First-principles data

* BaLiAs (#187): rev-vdW-DF2 frequency of the lowest Γ-point optical mode (negative values denote imaginary frequencies) 82.26 1/cm
* SnGe5Si2 (Cmm2): GGA-PBEsol cell volume per atom 23 A^3/atom
* Fe₂SrS₄ (#87), in the BaFe₂S₄ lattice: MS-PBEl magnetic moment 0.0 μ_B/atom
* Pb₂SrF₆ (#71): AM05 cell volume per atom 17 A^3/atom
* Ti₄N (#65): LDA (VWN) electronic density of states near the Fermi level (within about 0.2 eV) 0.756 states/eV per atom
* RuOsMg₂O₈ (#3): GGA-PBEsol electronic density of states near the Fermi level (within about 0.4 eV) 0.501 states/eV per atom, spin polarization around the Fermi energy -0.45 %, largest local spin magnetic moment μ_spin 0.839 μB
* Mo2CuRh (P4/mmm): r²SCAN (ρλ)_ab 6.854 10⁻¹⁶ Ω m², ρλ along the c-axis 5.820 10⁻¹⁶ Ω m²
* HgTa₅ (#123): GGA-PBEsol electronic density of states near the Fermi level (within about 0.2 eV) 1.077 states/eV per atom